First-principles data

At the r²SCAN level, V11MnN6H2 (space group No. 8) (remark: the magnetic order is undecided) shows a maximum magnetic moment on an individual atom of 2.97 μ_B, a J_s of 0.19 T, an absolute value of the spin polarization at E_F of 15 % and an energy gain of the FM state over the most stable alternative spin configuration of -2 meV per magnetic atom. According to r²SCAN, hafnium titanium manganese carbide (HfTiMnC) (space group No. 107) has a V/N of 14.1 Å3/atom. At the r²SCAN level, lutetium manganese silicide (LuMn4Si3) (space group No. 63) (remark: the magnetic order is undecided) shows a total magnetic moment per atom of 1.27 μB/atom. According to r²SCAN, ordered Zr0.5Ti0.5Mn2 (space group No. 160) has a G of 82 GPa and a modulus of elasticity in tension of 179 GPa. At the PBEsol+DMFT at 600 K with J = 0.7 eV and a fixed double counting, paramagnetic level, the Ti-Mn-Ru-Al compound TiMnRuAl (space group No. 216) (j: 0.7, double counting: fixed, bands: pbesol, kelvin: 600) shows a DMFT gap in the paramagnetic phase of 0.0 eV, a largest long-lived local moment of the paramagnet along a single axis from dynamical mean-field theory of 2.00 μ_B and a maximum DMFT instantaneous local moment √⟨m_z²⟩ of 2.60 μ_B. At the HSE06 level, InAl4N5 (space group Cc) shows a total magnetic moment per atom of 0.00 μB/atom. According to r2SCAN+U+rVV10, bismuth iron oxide (BiFe3O6) (space group No. 7) has a calculated E_g (direct) of 1.86 eV. At the r²SCAN level, titanium iron beryllium silicide (Ti3Fe3BeSi2) (space group No. 189) shows a G of 97 GPa and a modulus of elasticity in tension of 235 GPa.